1. Mg3CuGa2 (Ibam, #72): r2SCAN meta-GGA occupation n_3d per Cu atom 9.8, mean energy of the filled copper 3d states measured from the Fermi level -3.28 eV, occupation n_4s per Ga atom 1.6, mean energy of the filled gallium 4s states measured from the Fermi level -6.38 eV, occupation n_4p per Ga atom 3.3, mean energy of the filled gallium 4p states measured from the Fermi level -2.51 eV